We ran transition-state theory on optB88-vdW//r²SCAN+rVV10 (no better than guessing on published processes) on the initial uptake of tetrakis(tert-butoxo)hafnium after the inhibitor acetylacetone (enol) (100 Pa; a layer with a one-molecule gap in each cell wherever it stays) on clean ruthenium (0001) versus OH-terminated amorphous HfO$_2$ (6.7 OH/nm²) (precursor supplied at 10 Pa) (remark: r2SCAN+rVV10 missed its lab check on sticking probabilities; first steps on ideal surfaces, not a film's selectivity; one patch of a glass that a learned potential made; this approach missed its lab check on selectivity; uptake on HfO2 is rough; uptake on Ru(0001) may be too high) and found that its log10 of the uptake rate on Ru(0001) over that on HfO2 (150 °C) is 18.6, its log10 of the uptake rate on Ru(0001) over that on HfO2 (250 °C) is 15.8 and its log10 of the uptake rate on Ru(0001) over that on HfO2 (350 °C) is 13.8.